According to DFT (r2SCAN), Al3ZnSc2 (space group R-3m) (under biaxial strain of +1.5% in the (0001) plane) has a volume of 18 Å³/atom.